Computed values

1. wurtzite CdSe(10-10) surface, 15.2 Å thick film: MACE-MPA-0 (machine-learned potential) surface formation energy 0.24 J/m^2
2. Pb4 S3 Sn1 Te2(010) surface in I4mm, 6.2 Å thick film: r²SCAN surface formation energy 0.09 J/m^2
3. 1T-PdTe2(10-10) surface, 14.0 Å thick film: LDA (remark: doubtful: it includes the strain energy of another functional's geometry) surface formation energy 0.79 J/m^2
4. hafnium tin oxide HfSnO4 in P21/m, (010) slab, 5.2 Å thick film: PBEsol (remark: doubtful: it includes the strain energy of another functional's geometry) surface formation energy 1.75 J/m^2
5. tin sulfide SnS2 in I-42d, (110) slab, 6.1 Å thick film: MACE-MPA-0 (machine-learned potential) surface formation energy 0.32 J/m^2
6. Ti2VN3 in I4/mmm, (001) surface, 18.8 Å film: r²SCAN surface formation energy 1.18 J/m^2
7. strontium titanium tin oxide Sr2TiSnO6 in I4/m, (100) slab, 11.2 Å thick film: MACE-MPA-0 (machine-learned potential) surface formation energy 0.99 J/m^2
8. Ba1 S3 Se1(100) surface in P21/m, 10.9 Å thick film: PET-OMat-S (machine-learned potential) surface formation energy 0.22 J/m^2
9. Ba1 F1 P1 Zn1(100) surface in P4/nmm, 4.2 Å thick film: r²SCAN (remark: doubtful: it includes the strain energy of another functional's geometry) surface formation energy 0.68 J/m^2
10. C2 Cr1 Mo3 N2(11-20) surface in P-6m2, 5.6 Å thick film: PBE (remark: doubtful: it includes the strain energy of another functional's geometry) surface formation energy 2.69 J/m^2
11. indium aluminum nitride In2AlN3 in Cmc21, (100) slab, 5.1 Å thick film: PW91 (remark: doubtful: it includes the strain energy of another functional's geometry) surface formation energy 1.56 J/m^2
12. ordered Hf0.5Ti0.5N(110) surface in P4/mmm, 4.4 Å thick film: r²SCAN surface formation energy 1.58 J/m^2
13. orthorhombic NiGe(010) surface, 5.2 Å thick film: PET-OMat-S (machine-learned potential) surface formation energy 1.33 J/m^2
14. platinum telluride PtTe in R-3m, (11-20) slab, 5.9 Å thick film: PBE surface formation energy 0.88 J/m^2
15. NbV in Cmmm, (100) surface, 9.6 Å film: MACE-MPA-0 (machine-learned potential) surface formation energy 2.25 J/m^2
16. CrAs in Pnma, (100) surface, 8.4 Å film: r²SCAN (remark: doubtful: it includes the strain energy of another functional's geometry) surface formation energy 1.41 J/m^2
17. ordered Sr0.5Ca0.5TiO3(100) surface in I-42m, 8.2 Å thick film: MACE-MPA-0 (machine-learned potential) surface formation energy 0.93 J/m^2
18. rhombohedral Al4C3(11-20) surface, 8.4 Å thick film: PBE surface formation energy 1.82 J/m^2
19. ordered Ga0.25Al0.75(010) surface in C2/m, 5.8 Å thick film: PBE surface formation energy 0.79 J/m^2
20. low quartz (SiO2), (0001) slab, 10.9 Å thick film: RPBE (remark: doubtful: it includes the strain energy of another functional's geometry) surface formation energy 2.16 J/m^2; vs measured: SiO2 (quartz, P3121): mean surface energy = 0.78 J/m² (powder)
21. potassium sodium aluminum arsenide K2NaAlAs2 in Ibam, (010) slab, 22.7 Å thick film: r²SCAN (remark: doubtful: it includes the strain energy of another functional's geometry) surface formation energy 0.19 J/m^2
22. zinc-blende BSb(110) surface, 7.5 Å thick film: RPBE (remark: doubtful: it includes the strain energy of another functional's geometry) surface formation energy 1.03 J/m^2
23. ordered Sc0.5Al0.5N(110) surface in P4/mmm, 6.5 Å thick film: PET-MAD-S 1.6 (machine-learned potential) surface formation energy 1.28 J/m^2
24. Cu-Sn compound Cu3Sn in P63/mmc, (0001) slab, 4.3 Å thick film: PBEsol surface formation energy 1.14 J/m^2
25. Ni-In compound Ni2In3 in P-3m1, (0001) slab, 15.8 Å thick film: r²SCAN (remark: doubtful: it includes the strain energy of another functional's geometry) surface formation energy 1.21 J/m^2
26. ZnCd2Hg3S3Te3 in Cm, (010) surface, 19.5 Å film: PBEsol surface formation energy 0.22 J/m^2
27. ordered Sc0.5In0.5N(110) surface in P4/mmm, 11.4 Å thick film: SevenNet-0 (machine-learned potential) surface formation energy 0.75 J/m^2
28. ordered Mg0.6Zn0.4O(110) surface in I4/mmm, 8.5 Å thick film: r2SCAN+D3(BJ)-ATM surface formation energy 1.16 J/m^2
29. Li2SnN2 in P-3m1, (10-11) surface, 5.1 Å film: PBEsol (remark: doubtful: it includes the strain energy of another functional's geometry) surface formation energy 0.86 J/m^2
30. Ir-Rh compound Ir3Rh in I4/mmm, (100) slab, 3.8 Å thick film: PBEsol surface formation energy 3.19 J/m^2
31. L12 TiPd3(111) surface, 8.9 Å thick film: WC (remark: doubtful: it includes the strain energy of another functional's geometry) surface formation energy 1.86 J/m^2
32. beta-Sn3N4(0001) surface, 5.2 Å thick film: PBE+D3(BJ) (remark: doubtful: it includes the strain energy of another functional's geometry) surface formation energy 1.64 J/m^2